Simulation summary

compound	system	method	remark	result
C interstitial near the nitrided SiO2/4H-SiC interface on the polar faces	0.6 Å into the amorphous SiO2 from interface 2, the C face, (000-1), of 4H-SiC against nitrided SiO2, bonded to 1 C + 3 Si at charge +2, bonded to 1 C + 2 Si at charge -4	HSE	one site in one model; includes a wider rearrangement of the stack; its depth differs with its charge; this method missed its lab check	effective correlation energy U_eff at charge state +1 -0.35 eV
interstitial hydrogen near the interfaces of a ZrO2/SiO2 bilayer dielectric on Si(001)	2.1 Å into a-SiO2 from interface 2 (first SiO2-ZrO2 interface), bonded to 1 O for q = +1, to 1 Zr for q = -1	TASK	one site in one model; the same calculation in HSE06 missed its lab check	effective correlation energy U_eff at charge state 0 -4.63 eV
a Ga vacancy near the interface of SiO2 on GaN(1-100)	4.3 Å into the GaN from interface 2, at a site bonded to 4 N	TASK	one site in one model; the defect moves or rebonds away from this site; the same calculation in HSE06 missed its lab check	effective correlation energy U_eff at charge state 0 0.64 eV
O_i defect in amorphous Ga-Zn oxide, cation ratio Ga:Zn = 5:1	site hosting a peroxide (O₂²⁻) unit at defect charge 0, one O lying 1.92 and 2.02 Å from two Ga atoms, the other 1.99 Å from Zn and 2.05 Å from Ga	HSE	a learned potential made the glass; not checked against measurements, and a related check on crystals missed; a single hole may be bound too weakly; one site in one model	effective U parameter (correlation energy) -0.18 eV
interface-adjacent O vacancy for o-HfO2(100) on a-SiO2	orthorhombic HfO2, 5.8 Å from interface 1, Hf CN = 3	r²SCAN	one site in one model; the same calculation in HSE06 missed its lab check	effective correlation energy U_eff at charge state +1 0.48 eV; effective correlation energy U_eff at charge state 0 1.10 eV; effective correlation energy U_eff at charge state -1 0.07 eV
molecule of O2 occupying an interstice in an amorphous oxide of Ga and Zn in the atomic ratio 1:1	adjacent to a void, where the 0 charge state is a spin-triplet O2 molecule with one O coordinated to Zn at 2.36 Å and the other to no cation	HSE	a learned potential made the glass; not checked against measurements, and a related check on crystals missed; one site in one model	effective U parameter (correlation energy) 0.26 eV
near-interface V_Ge at SiO2/relaxed Si0.25Ge0.75(001)	6.1 Å deep in Si0.25Ge0.75 from interface 2, site coordinated by 3 Ge and 1 Si	r²SCAN	one site in one model; a nearby site is lower; a lower state of another sort isn't counted; the same calculation in HSE06 missed its lab check	effective correlation energy U_eff at charge state -1 0.36 eV; effective correlation energy U_eff at charge state -2 0.23 eV; effective correlation energy U_eff at charge state -3 0.27 eV
O_i defect in amorphous In-Zn oxide, cation ratio In:Zn = 1:2	at a site where it rests at charge 0 as a peroxide ion, with O bonded to Zn at 1.97 Å, Zn at 2.08 Å, and O bonded to In at 2.13 Å, In at 2.23 Å, Zn at 2.42 Å	r²SCAN	a learned potential made the glass; not checked against measurements, and a related check on crystals missed; a single hole may be bound too weakly; one site in one model; includes a lasting rearrangement of the glass	effective U parameter (correlation energy) -0.34 eV
a Mo vacancy near the interface of amorphous HfO2 on monolayer MoS2	3.1 Å into the monolayer MoS2 from interface 2, at a site bonded to 6 S	r2SCAN+rVV10	one site in one model; the carrier is trapped on other atoms nearby; not converged with the cell's size; a broken-symmetry spin state; the same calculation in HSE06 missed its lab check	effective correlation energy U_eff at charge state +2 0.38 eV; effective correlation energy U_eff at charge state +1 0.09 eV
Si3N4/GaN(1-100) interface with a nearby nitrogen vacancy	1.6 Å into the GaN from interface 2, site bonded to 4 Ga	HSE	one site in one model; a charge may be bound only by the small cell; this method missed its lab check	effective correlation energy U_eff at charge state -2 0.02 eV
interstitial hydrogen near the interface between HfO2 and Si(001)	0.1 Å into the amorphous HfO2 from interface 2, the lower (001) face of Si against HfO2, bonded to 2 Si at charge +1, bonded to 1 Si at charge -1	r²SCAN	one site in one model; its rebonding leaves an atom further out short of a bond; the same calculation in HSE06 missed its lab check	effective correlation energy U_eff at charge state 0 -0.35 eV
Ga on As's site near the interface of HfO2 on GaAs(110)	3.1 Å into the GaAs from interface 1, the upper (110) face of GaAs against HfO2, at a site bonded to 4 Ga	HSE	one site in one model; this method missed its lab check	effective correlation energy U_eff at charge state 0 0.71 eV; effective correlation energy U_eff at charge state -1 -0.26 eV
O vacancy near the amorphous La2O3/amorphous HfO2 interface	z = 4.1 Å into a-HfO2 (z = 0 at interface 2), bonding neighbors: 3 Hf	TASK	one site in one model; a nearby site is lower; a lower state of another sort isn't counted; a lower structure may be missing; the same calculation in HSE06 missed its lab check	effective correlation energy U_eff at charge state +1 0.26 eV
V_Ga near the Al2O3/In0.5Ga0.5As(001) interface with As termination	IF 1, upper As-terminated (001) In0.5Ga0.5As face against Al2O3, depth 5.4 Å in In0.5Ga0.5As, NN: 4 As	TASK	one site in one model; the defect moves or rebonds away from this site; not converged with the cell's size; the same calculation in HSE06 missed its lab check	effective correlation energy U_eff at charge state +1 1.31 eV; effective correlation energy U_eff at charge state 0 -0.57 eV; effective correlation energy U_eff at charge state -1 0.05 eV
O interstitial defect near the Al2O3–Al0.25Ga0.75N(0001) interface	0.9 Å into the amorphous Al2O3 from interface 1, the Ga face, (0001), of Al0.25Ga0.75N against Al2O3, bonded to 3 Al at charge +1, bonded to 3 Al at charge -2	HSE	one site in one model; the defect moves or rebonds away from this site; its depth differs with its charge; this method missed its lab check	effective correlation energy U_eff at charge state 0 1.63 eV
interstitial hydrogen near the interfaces of a Hf0.5Zr0.5O2/SiO2 bilayer dielectric on Si(001)	0.7 Å into a-SiO2 from interface 2 (first SiO2-Hf0.5Zr0.5O2 interface), bonded to 1 O for q = +1, to 1 Hf for q = -1	HISS	one site in one model; the H stays a proton, with its electrons on the stack's own atoms; its depth differs with its charge; the same calculation in HSE06 missed its lab check	effective correlation energy U_eff at charge state 0 -4.19 eV
Co on Si's site near the interface of pseudomorphic Si0.75Ge0.25 on Si(001)	2.1 Å into the Si0.75Ge0.25 from interface 1, at a site bonded to 4 Si	HSE	one site in one model	effective correlation energy U_eff at charge state -1 0.38 eV
interstitial O close to the interface of Al2O3 on the Ga-terminated (001) surface of GaAs	8.1 Å into the GaAs from interface 2, the lower cation-terminated (001) face of GaAs against Al2O3, bonded to 1 As + 1 Ga at charge 0, bonded to 4 Ga at charge -2	HISS	one site in one model; the same calculation in HSE06 missed its lab check	effective correlation energy U_eff at charge state -1 -2.38 eV
Ga-site vacancy close to the HfO2/GaN(0001) interface	0.9 Å inside GaN from its Ga-polar (0001) interface with HfO2 (interface 1), bonded to 3 N and 1 O	TASK	one site in one model; the same calculation in HSE06 missed its lab check	effective correlation energy U_eff at charge state -2 0.47 eV
a Si vacancy near the interface of SiO2 on relaxed Si0.5Ge0.5(001)	0.8 Å into the Si0.5Ge0.5 from interface 2, at a site bonded to 1 Ge + 2 O + 1 Si	HISS	one site in one model; the defect moves or rebonds away from this site; includes a wider rearrangement of the stack; the same calculation in HSE06 missed its lab check	effective correlation energy U_eff at charge state 0 0.36 eV
As vacancy near the interface of Al0.25Ga0.75As strained in-plane to the GaAs(001) lattice	9.2 Å into the GaAs from interface 1, site bonded to 4 Ga	TASK	one site in one model; the defect moves or rebonds away from this site; not converged with the cell's size; the same calculation in HSE06 missed its lab check	effective correlation energy U_eff at charge state -1 0.42 eV; effective correlation energy U_eff at charge state -2 -0.42 eV
interstitial H close to the interface of Al2O3 on the In-terminated (001) surface of InP	6.1 Å into the InP from interface 2, the lower cation-terminated (001) face of InP against Al2O3, bonded to 1 P at charge +1, bonded to 1 In at charge -1	r²SCAN	one site in one model; its depth differs with its charge; the same calculation in HSE06 missed its lab check	effective correlation energy U_eff at charge state 0 -0.38 eV
In_Hf point defect close to the interface of amorphous HfO2 on amorphous InGaZn4O7	z = 6.0 Å into a-HfO2 (z = 0 at interface 2), bonding neighbors: 6 O	TASK	one site in one model; involves a charge at which the stack's own anions bond to each other; the same calculation in HSE06 missed its lab check	effective correlation energy U_eff at charge state 0 -0.61 eV
Ge interstitial near the interface between HfO2/SiO2 and Si0.75Ge0.25(001) strained to Si	2.3 Å into the amorphous SiO2 from interface 4, the lower (001) face of Si0.75Ge0.25 against SiO2, bonded to 3 O at charge +2, bonded to 1 H + 1 O + 1 Si at charge 0	TASK	one site in one model; the defect moves or rebonds away from this site; the same calculation in HSE06 missed its lab check	effective correlation energy U_eff at charge state +1 -0.89 eV